Simulation summary

formula; system; functional; remark; transition-state energy (relative to the free gas and the empty glass) [eV]
amorphous organosilicate dielectric (SiCOH) averaging 0.67 methyl groups per silicon atom (simulated as Si₂₇C₁₈O₄₅H₅₄); reaction Si-CH3 + CH3OH → Si-OCH3 + CH4 of one molecule with one Si-CH3 bond, lowest identified by screening such bonds; r2SCAN+rVV10; "barely checked against measurements; the glass is a bond-switching model; probably about 0.2 eV too low, to judge by coupled cluster on molecules"; 1.39